First-principles data

r²SCAN+rVV10 predicts that a loss peak (mostly the antisymmetric N-H stretch of NH2 bonded to Si) in the infrared difference spectrum (after less before, reacting groups only, field normal to the surface, 20 cm-1 line width) of the step N-H* + HfCl4 → N-HfCl3* + HCl on a-Si₃N₄ surface (4.3 NH₂ nm⁻², 4.3 NH nm⁻²) (slab model with a cell area of 1.2 nm²) (remark: not checked against measurements; one small patch, and a learned potential made the glass; the product may have lower forms) has an IR intensity loss per cell (equivalent single line of the same peak height) of 2.6 km/mol.

r²SCAN+rVV10 predicts that a loss peak (mostly the O-H stretch of hydrogen-bonded OH bonded to Ga and In) in the infrared difference spectrum (after less before, reacting groups only, field normal to the surface, 20 cm-1 line width) of the step O-H* + O-SiH2(NHtBu)* → (O)2SiH2* + tBuNH2 (earlier: SiH2(NHtBu)2 binds at O-H and loses NHtBu as tBuNH2) on amorphous InGaZnO₄ slab bearing 6.9 OH per square nanometer of surface (slab model with a cell area of 1.2 nm²) (remark: not checked against measurements; one small patch, and a learned potential made the glass; the product may have lower forms) has an IR intensity loss per cell (equivalent single line of the same peak height) of 170 km/mol.